Calculated properties

crystal, space group, system, method, result
TaSiC2 (10-10) surface, P6_3mc, 13.9 Å film, DFT-PBE, average nearest-neighbour interatomic distance 1.935 Å; z_max − z_min of the slab's atomic positions 13.22 Å; separation of the closest pair of atoms 1.811 Å
lautite (CuAsS), Pnma, "(010) surface, 3.8 Å film", WC, vacuum work function 5.04 eV